1. UBN (Cmcm, no. 63): r²SCAN U 6d PDOS per atom integrated over occupied states 2.1, EF-referenced center of mass of the occupied U 6d partial DOS -4.02 eV, U 5f PDOS per atom integrated over occupied states 2.8, EF-referenced center of mass of the occupied U 5f partial DOS -1.12 eV, B 2p PDOS per atom integrated over occupied states 2.0, EF-referenced center of mass of the occupied B 2p partial DOS -4.43 eV
2. Cs3Ba2PuO6 (C2/m, no. 12): r2SCAN+U convex hull distance ΔE_hull 0.0 meV atom⁻¹, theoretical density 6.45 g cm⁻³